Calculated properties

Compound, Case, Method, Remark, Thermodynamically stable charge state for EF at the GaN valence band maximum [e], Lowest-energy charge state with the Fermi level at the GaN CBM [e]
near-interface O vacancy in SiO2/GaN(1-100), "5.4 Å from interface 2 in a-SiO2, coordinated by 2 Si", HISS, one site in one model; shallow levels aren't counted, 2, 0.00
a Ga dangling bond (backed by three N) near the interface of Si3N4 on the polar faces of GaN, "0.6 Å into the GaN from interface 1, the Ga face, (0001), of GaN against Si3N4", HISS, one site in one model; shallow levels aren't counted, 1, -1